isolated neutral Li–Ti atom pair, lowest electronic state found, relative to the separate atoms by scalar-relativistic ωB97M-V (remark: not checked against measurements) → interatomic potential at 1.3 Å 5.621 eV, interatomic potential at 1.4 Å 3.978 eV, interatomic potential at 1.5 Å 2.888 eV, interatomic potential at 1.6 Å 2.105 eV, interatomic potential at 1.8 Å 0.990 eV, interatomic potential at 2 Å 0.250 eV
amorphous HfO2 surface with an OH density of 6.7 nm⁻², reaction OH* + MeSO3H → O3SMe* + H2O (MeSO3H = methanesulfonic acid), 1.19 nm² cell, gas at 10 Pa by transition-state theory on ωB97M-V//r2SCAN+rVV10 (remark: r2SCAN+rVV10 missed its lab check on sticking probabilities; no saddle was found; one patch of a glass that a learned potential made; other bonds change too; with estimated vibrations) → common logarithm of the net per-site reaction rate in s⁻¹ at 150 °C, competition from other reactions ignored 4.4, common logarithm of the net per-site reaction rate in s⁻¹ at 250 °C, competition from other reactions ignored 4.4, common logarithm of the net per-site reaction rate in s⁻¹ at 350 °C, competition from other reactions ignored 3.9, common logarithm of the net per-site reaction rate in s⁻¹ at 450 °C, competition from other reactions ignored 3.6
gas-phase reaction SiMe3(iBu) → SiHMe3 + Me2C=CH2 by transition-state theory on ωB97M(2)//PBE0-D3(BJ) (remark: not checked against measurements) → log10 of the high-pressure-limit rate constant in s⁻¹ at 200 °C -25.2, log10 of the high-pressure-limit rate constant in s⁻¹ at 300 °C -18.5, log10 of the high-pressure-limit rate constant in s⁻¹ at 400 °C -13.8
anatase TiO2 with 4 Zr for Ti in 8 formula units, one quasi-random cell, stress-free, space group P21, the ideal anatase cell's axes a ≤ b, single domain at 0 K and fixed strain by PBEsol (remark: the same calculation in r2SCAN+rVV10 missed its lab check; functionals disagree on how polar it is; seems to include a switch that may be irreversible; the cell is polar, so this may be a frozen ferroelectric's response) → effective k value along b over ±1 MV/cm 89.7, induced polarisation along the b axis at 1 MV/cm, in the stiffer sense 3.30 μC/cm2, stored energy density ∫E dP from 0 to 1 MV/cm along b, on the stiffer side of the P–E curve 1.55 J/cm³, P(1 MV/cm) − P(0) along the softer sense of b 12.41 μC/cm2, energy storage density at 1 MV/cm along b, in the softer direction 3.34 J/cm³
gaseous TiCl(NH2)3⁺, doublet, cation of: triamidochlorotitanium by ωB97X-D3(BJ) → zero-point vibrational energy 2.071 eV
clean molybdenum (110) surface, reaction [C5H7O2]* + Ru(EtCp)2 → EtCp* + [C5H7O2]Ru(EtCp)* (Ru(EtCp)2 = bis(ethylcyclopentadienyl)ruthenium) at a full inhibitor layer of acetylacetone (enol) (bound by Hacac → C5H7O2* + ½ H2; 3.3 per nm²), 1.54 nm² cell, gas at 10 Pa by transition-state theory on r2SCAN+rVV10 (remark: not checked against measurements; from a constrained structure, not a true saddle; with estimated vibrations) → log10 of the first-order pre-exponential factor for reaction of the adsorbed species in s⁻¹ at 250 °C 12.9, log10[k(250 °C)/s⁻¹] for the adsorbed precursor state reacting -37.9
Si(CF3)F + F⁺ + 2e⁻ channel in the electron ionization of gas-phase Si(CF3)F2 by ωB97M-V//ωB97X-D3(BJ) (remark: not checked against measurements) → thermodynamic energy threshold E_thr at 0 K 22.26 eV
one Ta atom filling a single Sc vacancy 0.2 Å beneath the Al/Sc-terminated (111) facet of Al3Sc by RPBE on rescaled rev-vdW-DF2 geometries (remark: the same calculation in rev-vdW-DF2 missed its lab check on pure metals) → E_sub (Ta replacing Sc, solid Ta and Sc as references) 0.53 eV, energy of segregation from the corresponding site 4.9 Å deep to this site (negative if favorable) -0.31 eV
alpha-quartz GeO2 (P3121), vacancy of O, charge 0, atom: O with 2 Ge at 1.75 to 1.77 Å, 2.9 Å from the defect by HSE06 ΔSCF on r2SCAN geometries (remark: such values missed their lab check) → binding-energy shift of the O 1s photoemission peak from its position in the defect-free material -0.37 eV
bare Ru(0001) vs. a-SiO2 (4.1 OH/nm²), initial uptake of (ethylcyclopentadienyl)(pyrrolyl)ruthenium after the inhibitor bis(dimethylamino)dimethylsilane (100 Pa; a layer with a one-molecule gap in each cell wherever it stays), precursor at 10 Pa by transition-state theory on optB88-vdW//r2SCAN+rVV10 (no better than guessing on published processes) (remark: r2SCAN+rVV10 missed its lab check on sticking probabilities; first steps on ideal surfaces, not a film's selectivity; one patch of a glass that a learned potential made; the limits are for a further step that takes 1 s or no time; the slab has a lower form; this approach missed its lab check on selectivity; uptake on Ru(0001) is rough; uptake on SiO2 is rough) → lower limit of the common logarithm of the Ru(0001)-to-SiO2 uptake-rate ratio at 150 °C 0.0, lower limit of the common logarithm of the Ru(0001)-to-SiO2 uptake-rate ratio at 250 °C 5.1, maximum log10 ratio of uptake rates, Ru(0001) over SiO2, at 150 °C (upper bound) 10.3, maximum log10 ratio of uptake rates, Ru(0001) over SiO2, at 250 °C (upper bound) 8.4
a single Ti adatom on Si(100)-(2×1), with one H on each dimer atom, including any reaction with the surface by HSE06+D3(BJ)//r2SCAN+rVV10 (remark: the same calculation in r2SCAN+rVV10 missed its lab check; an atom lies within the surface; it reacts with the surface, and a lower structure may well be missing) → E_bind vs. free atom (> 0 if bound) 2.90 eV
gaseous AsH2(OH), name: hydroxyarsine by ωB97M-V without VV10//ωB97X-D3(BJ) → permanent dipole moment 1.64 D
a C dangling bond (backed by three Si) near the interface of Al2O3 on 4H-SiC(0001), 1.0 Å into the 4H-SiC from interface 2, the C face, (000-1), of 4H-SiC against Al2O3, total charge 0, reaction: C-H → bare C + H in a nearby bond by RPBE (remark: one path at one site in one model; the same calculation in HSE06 missed its lab check) → forward reaction barrier 2.90 eV
(N_O + H) near the a-SiO2/a-InGaZnO4 interface (model 2), 1.5 Å into the amorphous InGaZnO4 from interface 1 by r2SCAN (remark: one site in one model; the passivant doesn't stay bonded at the defect; its depth differs with its charge; this method missed its lab check) → O–H separation at charge state +4 0.976 Å, ω_e of the O-H stretch, charge state +4 3534 cm^-1, O-H stretch wavenumber with anharmonic correction, charge +4 3310 cm^-1, harmonic O-D stretch wavenumber at charge state +4 2573 cm^-1, anharmonic fundamental O–²H stretch wavenumber, charge state +4 2455 cm^-1
the reaction MoO(OH)* + H* → MoO* + H2O* on Si-terminated hexagonal MoSi2(10-11) by rev-vdW-DF2 (remark: this method missed its lab check; the barrier may be far too high, as the path may not begin at the reactant's lowest pose; only an estimate, as no saddle converged) → activation energy relative to the separately adsorbed reactants 2.23 eV
HfO2, polar orthorhombic Pca21 structure, O sublattice 3.12% vacant with no charge compensation, (111) film at -2% biaxial strain, Hf32O62 cell, uniform polarization reversal with the polar and spacer layers swapping roles by r2SCAN+rVV10 → transition-state volume per cation 32.77 Å3, calculated energy band gap (at the transition state) 1.74 eV
the gas-phase silylation MoF5 + Si2H6 → Mo(SiH3)F4 + SiH3F by ωB97X-D3(BJ) → distance between the Mo and F atoms of the reacting bond in the first reactant 1.81 Å, MBO of the reacting Mo–F bond in reactant 1 0.96, q(Mo) (Hirshfeld, reactant 1) 1.08 e, silicon-silicon internuclear separation in the reacting bond of the second reactant 2.33 Å, MBO of the reacting Si–Si bond in reactant 2 0.95, Hirshfeld charge of the reacting Si atom in the second reactant 0.2 e
amorphous Ga2O3, O atom (neighbours Ga at 1.83 Å (which has 4 O), Ga at 1.92 Å (6 O), Ga at 1.97 Å (5 O); 2.5 Å from the defect) at interstitial H (charge -1; as H on metal; nearest metals Ga at 1.6 Å, Ga at 2.0 Å, Ga at 2.7 Å, Ga at 2.8 Å and Ga at 3.2 Å) by LAK ΔSCF on r2SCAN geometries (remark: not checked against measurements; a learned potential made the glass; usually not the lowest form at this charge; without the cell's charged background, about 0.2 eV higher per unit of positive charge) → core-electron binding energy shift ΔCEBE of O 1s from the O mean in the defect-free film -0.13 eV
gas-phase reaction [CuBr]2 → 2 CuBr by ωB97M(2)//PBE0-D3(BJ) (remark: not checked against measurements) → dissociation enthalpy at 298 K 234.2 kJ/mol
bare (110) face of RuAl, Si atom (bonded to 4 Cl) of intact adsorbed SiCl4, coverage 1.00 per nm² by r2SCAN on r2SCAN+rVV10 geometries (remark: at best metastable, as a reacted form is lower) → ground-state Bader charge of Si 2.87 e, q_Bader(Si) with the core hole (hole charge included) 1.92 e, change in adsorbate Bader electron population from the ground state to the core-hole state (overestimates electron transfer) 0.90
clean tungsten (110) surface, reaction [C4H12NSi]* + Ta(NMe2)5 → NMe2* + [C4H12NSi]Ta(NMe2)4* (Ta(NMe2)5 = pentakis(dimethylamido)tantalum) at a full inhibitor layer of bis(dimethylamino)dimethylsilane (bound by SiMe2(NMe2)2 → SiC4H12N* + C2H6N*; 1.3 per nm²), 1.48 nm² cell by rev-vdW-DF2//r2SCAN+rVV10 (remark: not checked against measurements; from a constrained structure, not a true saddle) → ΔE_TS (vs. separated reactants) 3.90 eV, ΔE‡ (from the adsorbed state) 4.52 eV
α-cristobalite SiO2(101) with 4.9 single silanols per nm², etch step (*O)2ZrF2 + HCl(g) → (*O)ZrClF2···*OH (HCl adding across the Zr-O back bond; once the site has reacted with 1 HF; Zr in place of the reacting Si atom; the site also has a dative bond to *OH), 1.63 nm² cell by r2SCAN+rVV10 → dipole change Δμ per cell along the outward surface normal (adsorbed-product state minus starting surface) -0.17 e Å
zinc-blende SiGe (F-43m), Fe on Si's site, an ordered alloy, net spin 4 μB at charge 0 and 5 μB at charge -1 by DD-r2SCAN (remark: the spin is unsure) → (0/1-) defect level above the top of the valence band 0.23 eV, (0/1-) defect level below the bottom of the conduction band 0.87 eV
clean TiN(100) slab versus an a-Si3N4 slab with mixed termination (4.3 NH2 + 4.3 NH per nm²), initial uptake of tricarbonyl(2,3-dimethylbutadiene)ruthenium after the inhibitor ethanol (100 Pa; a full layer wherever it stays), precursor at 10 Pa by transition-state theory on r2SCAN+rVV10 (no better than guessing on published processes) (remark: this method missed its lab check on sticking probabilities; first steps on ideal surfaces, not a film's selectivity; one patch of a glass that a learned potential made; the limits are for a further step that takes 1 s or no time; the slab has a lower form; this approach missed its lab check on selectivity; uptake on Si3N4 is rough; uptake on TiN(100) is rough) → lower limit of log10 of the uptake rate on TiN(100) over that on Si3N4 at 150 °C -13.9, lower limit of log10 of the uptake rate on TiN(100) over that on Si3N4 at 250 °C -14.3, lower limit of log10 of the uptake rate on TiN(100) over that on Si3N4 at 350 °C -14.6, log10 of the TiN(100)/Si3N4 uptake rate ratio, upper limit, at 150 °C -8.8, log10 of the TiN(100)/Si3N4 uptake rate ratio, upper limit, at 250 °C -7.5, log10 of the TiN(100)/Si3N4 uptake rate ratio, upper limit, at 350 °C -6.7
gas-phase dissociative electron attachment e⁻ + BMe2(NEtMe) → BMe(NEtMe)⁻ + CH3 by r2SCAN-D4//ωB97X-D3(BJ) (remark: not checked against measurements) → thermodynamic energy threshold E_thr at 0 K 4.24 eV
Cu (Fm-3m), in tension along [100], other stresses relaxed by r2SCAN (remark: past the first instability in r2SCAN) → lateral strain normal to both the tensile axis and [010] at 25% elongation -5.6 %, lateral strain normal to both the tensile axis and [010] at 25.6% elongation -5.6 %, lateral strain normal to both the tensile axis and [010] at 26.2% elongation -5.7 %, lateral strain normal to both the tensile axis and [010] at 27.5% elongation -5.8 %, lateral strain normal to both the tensile axis and [010] at 30% elongation -5.9 %, lateral strain normal to both the tensile axis and [010] at 32.5% elongation -6.1 %
amorphous oxide with a metal composition of In:Ga:Zn = 1:3:6, O atom (bonded to 3 In and 1 Ga; to 2 In and 1 Ga without the defect; 3.18 Å from the defect) at an O vacancy holding two H (charge 0; as two H on metals; the missing O was bonded to 1 In, 1 Ga and 2 Zn; nearest metals Ga at 1.8 Å, Zn at 1.8 Å, Zn at 2.5 Å, In at 2.9 Å and Zn at 3.5 Å) by HSE06 on r2SCAN geometries (remark: such values missed their lab check; a learned potential made the glass; includes a lasting rearrangement of the glass) → ¹⁷O quadrupole coupling C_Q (eQV_zz/h) 1.58 MHz
TiN (Fm-3m), in uniaxial strain normal to (111), lateral lattice held by r2SCAN → lowest normal-mode frequency of a small supercell at tensile strain ε = 9% (centre-of-mass translations omitted, negative for an unstable mode) 2.25 THz, lowest normal-mode frequency of a small supercell at tensile strain ε = 12% (centre-of-mass translations omitted, negative for an unstable mode) -0.77 THz
substrate-free ZrO2 film with a thickness of 8 cation layers, cut parallel to the (110) plane of the polar Pca21 crystal, polar axis c, with 2 × (O replaced by 2 F) on each face per 37 Å² cell by r2SCAN+rVV10 (remark: not checked against measurements) → average Bader charge on the cations of cation plane 1, counting inwards from the surface (mean of the two sides) 2.73 e, average Bader charge on the cations of cation plane 2, counting inwards from the surface (mean of the two sides) 2.69 e, average Bader charge on the cations of cation plane 3, counting inwards from the surface (mean of the two sides) 2.68 e, average Bader charge on the cations of cation plane 4, counting inwards from the surface (mean of the two sides) 2.68 e
reduced-density amorphous InGaZnO4 (ρ = 4.75 g cm⁻³), Ga atom (bonded to 4 O; 3.95 Å from the defect) at interstitial H (charge +1; as a hydroxyl; nearest metals Ga at 2.6 Å, In at 2.8 Å, Ga at 2.9 Å, Zn at 3.0 Å and Zn at 3.4 Å) by HSE06 on r2SCAN geometries (remark: such values missed their lab check; a learned potential made the glass) → ⁷¹Ga quadrupole coupling constant (C_Q) -18.9 MHz
aluminum at the Σ5 [001](310) symmetrical tilt grain boundary in fcc iridium, substituting for Ir, 1.07 solute atoms per nm² by PBEsol + Landauer transport (remark: the same calculation in r2SCAN missed its lab check on pure metals' clean boundaries; may not be converged) → solute-induced increase in specific grain boundary resistance 0.039 fΩ m², resistance-area product 0.822 fΩ m², mean electron reflectivity 62.9 %, ballistic Landauer conductance per unit area 0.7643 ×10¹⁵ S/m²
gaseous NiO⁺, quartet, cation of: nickel monoxide by r2SCAN-D4//ωB97X-D3(BJ) (remark: the doublet is spin-contaminated, so the true gap may differ much) → doublet-state electronic energy with respect to the quartet state 0.42 eV